Calculated properties

Q: What does r2SCAN on HSE06 geometries give for a Li–Zn defect pair (Li_Zn–Zn_Ga) in InGaZnO4 (IGZO) in P2/m, No. 10 (Ga and Zn ordered in rows, charge +1, spin 3/2, about C1 symmetry, nucleus: O with 1 Ga at 1.92 Å, 1 Li at 2.00 Å and 1 Zn at 2.05 Å, 3.34 Å from the atom with the most spin)?
A: The quadrupolar coupling constant χ of oxygen-17 is -10.5 MHz and the net spin within the atom's Voronoi cell is 0.698 electrons.

Task: estimate the HSE06 on r2SCAN geometries result for a Ga atom (with a share of the trapped electrons; neighbours O at 1.87, 1.88 and 2.03 Å; H at 1.99 Å; nearest metal Zn at 2.40 Å; 1.72 Å from the defect) at an O vacancy holding one H (charge -1; as H on metal; the missing O was bonded to 2 Ga and 1 Zn; nearest metals Ga at 1.7 Å, Ga at 2.0 Å, Zn at 2.2 Å, Ga at 3.6 Å and Ga at 3.6 Å) in amorphous ternary oxide containing gallium and zinc in a mole ratio of 1 to 1 (remark: such values missed their lab check; a learned potential made the glass; metals trap two of the electrons).
Answer: C_Q(⁷¹Ga) 21.7 MHz and electric-field-gradient (EFG) asymmetry η 0.78

Q: What does ωB97M-V//ωB97X-D3(BJ) give for the gas-phase insertion TaBr5 + SiHCl → Ta(SiHBrCl)Br4 (remark: this method missed its lab check on transition metals' reaction enthalpies; the bond is only partly broken in the product)?
A: The enthalpy change of the reaction at 298 K is -175.2 kJ mol⁻¹, the reaction Gibbs energy Δ_rG at 100 °C and 1 bar is -111.9 kJ mol⁻¹, the reaction Gibbs energy Δ_rG at 200 °C and 1 bar is -94.3 kJ mol⁻¹, the reaction Gibbs energy Δ_rG at 300 °C and 1 bar is -76.7 kJ mol⁻¹ and the reaction Gibbs energy Δ_rG at 400 °C and 1 bar is -59.1 kJ mol⁻¹.

Q: What does r2SCAN+rVV10 give for the clean W(110) surface after uptake of 4.7 Br atoms/nm² (cell area 0.85 nm²)?
A: The mean QTAIM (Bader) atomic charge in the starting surface, surface W subsequently bonded to 1 added Br is -0.07 e, the mean QTAIM (Bader) atomic charge of surface W in the modified surface, 1 added Br attached is 0.12 e, the initial mean bond distance to back-bonded W neighbors, intact bonds, for surface W that takes up 1 added Br is 2.717 Å and the average backbond length to W after the modification for surface W bound to 1 of the added Br (intact backbonds only) is 2.722 Å.

Q: What does rev-vdW-DF2//r2SCAN+rVV10 give for the reaction Si-H* + AlMeCl2 → Si-AlCl2* + CH4 (ligand exchange on a hydrogen-ended surface) on Si(100)-(2×1):H (one H per dimer atom) (simulation cell of area 1.18 nm²) (remark: not checked against measurements)?
A: The adsorption energy prior to reaction (negative values indicate binding) is -0.66 eV, the overall reaction energy ΔE (isolated reactants → isolated products) is -0.65 eV, the reaction energy ΔE_r before product desorption, referenced to the separated reactants is -0.80 eV and the energy required to desorb the gaseous product is 0.15 eV.

Q: What does binary-encounter-Bethe (BEB) theory on G0W0 levels//ωB97X-D3(BJ) give for gaseous CHF2CF2CHF2 (name: 1,1,2,2,3,3-hexafluoropropane) (remark: not checked against measurements)?
A: The total EI cross section (15 eV) is 0.0956 Å², the total EI cross section (20 eV) is 1.30 Å², the total EI cross section (30 eV) is 4.93 Å², the total EI cross section (50 eV) is 9.21 Å², the total EI cross section (70 eV) is 11.1 Å² and the total EI cross section (100 eV) is 12.0 Å².

Q: What does HSE06 hybrid DFT give for a Be–vacancy defect pair (Be_Ga–V_As) in GaAs (gallium arsenide) (charge +1, spin 1/2, about Cs symmetry, nucleus: As with 4 Ga at 2.45 to 2.47 Å, 2.45 Å from the atom with the most spin) (remark: this charge is never the stable one; the isotropic part lacks core polarization; in a test radical the isotropic part was over 25% off the all-electron value)?
A: The principal HFCC A(⁷⁵As), smallest in magnitude is 27.3 MHz, the ⁷⁵As principal hyperfine coupling constant of intermediate magnitude is 31.1 MHz and the largest-magnitude principal value of the ⁷⁵As hyperfine tensor is 75.8 MHz.

Q: What does ωB97M-V//ωB97X-D3(BJ) give for the gas-phase protolysis Al(CH3CH(CH3)O)(CH3)2 + CH3SH → Al(CH3S)(CH3)2 + CH3CH(CH3)OH (remark: this method missed its lab check on activation energies; the saddle lies below the separated products)?
A: The activation enthalpy at 298 K relative to the separated reactants on the singlet surface is -19.7 kJ mol⁻¹.

Q: What does HISS give for interstitial O in amorphous In-Ga-Zn oxide (In:Ga:Zn = 2:3:1) (at a site where it rests at charge 0 as a peroxide ion, with O bonded to Ga at 1.97 Å, In at 2.33 Å, In at 2.57 Å, and O bonded to In at 2.28 Å, In at 2.43 Å, Fermi level at the conduction band minimum, against ½O2) (remark: a learned potential made the glass; not checked against measurements, and a related check on crystals missed; one site in one model)?
A: The E_f (q = 0) is 1.01 eV and the E_f (q = -2) is -2.27 eV.

Q: What does r2SCAN with semicore states give for an O atom (bonded to 2 Ga and 2 Zn at 1.86 to 2.18 Å) in non-crystalline In–Ga–Zn oxide with [In]:[Ga]:[Zn] = 1:3:2 (quenched structure 6, no defects) (remark: such values missed their lab check; a learned potential made the glass)?
A: The ¹⁷O quadrupole coupling constant (C_Q) is -2.80 MHz.

Task: estimate the RPBE//r2SCAN+rVV10 result for H-terminated Ge(100)-(2×1), one H per dimer atom, after substituting Cl for 0.8 H per nm² (cell area 1.28 nm²) (remark: r2SCAN+rVV10 missed its lab check on level shifts).
Answer: vacuum level offset between the modified and unmodified surfaces (modified minus unmodified), referenced to the bulk-like region of the slab 0.29 eV

Task: estimate the HSE06 on r2SCAN geometries result for a Zn atom (bonded to 4 O; 2.45 Å from the defect) at interstitial H (charge +1; as a hydroxyl; nearest metals Zn at 2.4 Å, Zn at 2.4 Å, Zn at 2.4 Å, Zn at 2.6 Å and In at 2.7 Å) in non-crystalline In–Ga–Zn oxide with [In]:[Ga]:[Zn] = 1:1:4 (remark: such values missed their lab check; a learned potential made the glass; includes a lasting rearrangement of the glass).
Answer: electric quadrupole interaction constant C_Q(⁶⁷Zn) 16.7 MHz

Task: estimate the one-shot HSE06 on r2SCAN+rVV10 orbitals and geometries result for a T-phase (P42/nmc) HfO2 (101) film with 6 layers of metal ions and vacuum on both sides (3.6 × 3.6 × 5.2 Å cell setting, adsorbate-free, 1 Hf-site Ba dopant(s) and 1 vacant O site(s) per 45 Å² cell, dopants at mid-thickness) (remark: not checked against measurements; includes the doped film's leaving its phase).
Answer: Ba solution energy with rock-salt BaO as the Ba source and monoclinic HfO2 as the sink -0.408 eV per Ba

Task: estimate the rev-vdW-DF2 result for the band of the scissor of NH2 bonded to Hf and Si (mixed with the scissor of NH2 bonded to Si; one mode per cell) at the reacting site after the step N-H* + HfCl4 → N-HfCl3* + HCl on (10-10) surface of β-Si3N4 bearing 4.5 NH2 and 4.5 NH per square nanometer (simulation cell of 1.3 nm²) (remark: not checked against measurements; the product may have lower forms).
Answer: IR intensity per cell from the dynamic dipole normal to the surface 17 km/mol

Q: What does r2SCAN meta-GGA give for an O atom (bonded to 2 In and 2 Zn; 2.94 Å from the defect) at interstitial H (charge -1; as H on metal; nearest metals Ga at 1.6 Å, In at 2.3 Å, Zn at 2.7 Å, In at 2.8 Å and In at 3.3 Å) in non-crystalline In–Ga–Zn oxide with [In]:[Ga]:[Zn] = 3:2:1 (remark: not checked against measurements; a learned potential made the glass; usually not the lowest form at this charge; without the cell's charged background, about 0.2 eV higher per unit of positive charge; with the core hole its sign may differ)?
A: The initial-state O 1s core-level binding energy shift relative to the O average in the defect-free film is -0.04 eV and the O 1s binding energy shift without final-state effects, relative to the same atom in the absence of the defect is 0.08 eV.

Q: What does HISS give for a Si vacancy close to the SiO2/strained Si0.75Ge0.25(110) interface (in-plane lattice constant of Si) (d_int = 0.8 Å in Si0.75Ge0.25 (interface #2), 1NN shell: 1 O, 3 Si) (remark: one site in one model; includes a wider rearrangement of the stack; not converged with the cell's size; the same calculation in HSE06 missed its lab check)?
A: The spacing of the (q/q−1) and (q+1/q) charge transition levels, U_eff = ε(q/q−1) − ε(q+1/q), at q = -1 is 0.77 eV.

Q: What does DD-PBE0 on HSE06 geometries give for Co incorporated on the Hf sublattice (Co_Hf) in hafnon (hafnium silicate) (charge -2, spin 3/2, about Cs symmetry, nucleus: O with 1 Si at 1.61 Å, 1 Hf at 2.16 Å and 1 Co at 2.19 Å, 2.19 Å from the atom with the most spin) (remark: the sign means little, as η is near 1)?
A: The quadrupolar coupling constant χ of oxygen-17 is 2.77 MHz.

Q: What does r2SCAN ΔSCF on r2SCAN+rVV10 geometries give for a surface Ti atom (bonded to 5 N, and to C of the adsorbate; 0.1 Å below the adsorbate-free surface's top heavy atom; one of 2 alike) beside intact adsorbed CF on clean (100) surface of TiN (adsorption density 0.86 nm⁻²) (remark: its lab check passed, but had no case like this; at best metastable, as a reacted form is lower)?
A: The Ti 2p3/2 CLS relative to the substrate component is 0.12 eV, the Ti 2p3/2 XPS shift due to initial-state effects, measured from the substrate's own peak is 0.09 eV and the final-state term of ΔE_B(Ti 2p3/2) relative to the substrate peak is 0.03 eV.

Q: What does PBE0-D3(BJ)/SMD//B3LYP-D4 give for the aqueous-phase Ge–Ge cleavage reaction of Ge(GeH3)(OH)F-GeH3 (a cluster model for Ge) with F⁻ (associative attack at 1 molar etchant, with 3 more water molecules included explicitly) (remark: this method missed its lab check; ωB97M-V's barriers for Ge and SiGe are far above those from measured etch rates)?
A: The Gibbs energy of activation at 25 °C taken as the largest increase from the reactants or any preceding minimum is 133.2 kJ mol⁻¹ and the log10 k (Eyring, per bond, k in s⁻¹, 25 °C, 1 M etchant) is -10.5.

Q: What does DD-RSH-CAM give for Ca incorporated on the Ga sublattice (Ca_Ga) in Al3GaP4 in P-43m, No. 215 (ordered alloy) (remark: not converged with the cell's size; a lower state may be missing; a charge may not be stable; this method missed its lab check)?
A: The donor level (+1/0) above E_v is 0.08 eV and the donor level (+1/0) below E_c is 2.38 eV.

Q: What does transition-state theory on r2SCAN+rVV10 give for the reaction SiH2Cl2(g) → SiHCl2* + H* (dissociative adsorption; SiHCl2 goes to the Sn atom and H to the Ge atom) at the two atoms of one dimer (bare Ge and bare Sn) on 2×1-reconstructed Ge(001), otherwise H-terminated (surface supercell of 2.56 nm²) (remark: this method missed its lab check on barriers; one fragment hasn't reached its own site; the saddle may be that of another motion)?
A: The log10 of the reaction rate per free site in s⁻¹ from the gas at 1 Torr and 300 °C is 0.9, the log10 of the reaction rate per free site in s⁻¹ from the gas at 1 Torr and 400 °C is 1.0, the log10 of the reaction rate per free site in s⁻¹ from the gas at 1 Torr and 500 °C is 1.1, the log k (base 10, s⁻¹) relative to an intermediate as the starting state, T = 300 °C is 8.2, the log k (base 10, s⁻¹) relative to an intermediate as the starting state, T = 400 °C is 8.9 and the log k (base 10, s⁻¹) relative to an intermediate as the starting state, T = 500 °C is 9.4.

Q: What does r2SCAN-D4//ωB97X-D3(BJ) give for the gas-phase dissociative electron attachment e⁻ + MoCl2(NCMe)2 → MoCl(NCMe)2 + Cl⁻ (NCMe: acetonitrile) (remark: not checked against measurements)?
A: The minimum energy thermochemically required for the reaction at 0 K is -0.81 eV.

Task: estimate the PBEsol on rescaled r2SCAN geometries result for a free-standing [100] nanowire (d = 1.01 nm) of TaC (tantalum carbide) in Fm-3m, No. 225 (32 atoms per unit cell, composition Ta16C16, T = 300 K, transport along the wire axis) (remark: not checked against measurements).
Answer: conductance in the ballistic limit 9.99 G₀, Sharvin conductance per unit cross section G_Sh/A 0.981 ×10¹⁵ S/m², ballistic G/A as a fraction of the bulk value 1.03 and σ/σ_bulk in the constant relaxation time approximation with τ = τ_bulk 0.701

Q: What does r2SCAN+rVV10//rev-vdW-DF2 give for the reaction CH3CH2OH* → CH2CH2OH* + H* on Mo(110) precovered with 10.7 O per nm² (1.12 nm² cell) (remark: the same calculation in rev-vdW-DF2 missed its lab check on clean surfaces' barriers; the layer has a lower arrangement that the search missed; the layer rearranges into a higher form than its reference, and a lower one may exist)?
A: The E_a from the adsorbed reactant is 1.05 eV and the coverage-induced shift of the transition-state energy from its clean-surface value, both relative to the gas phase is 0.15 eV.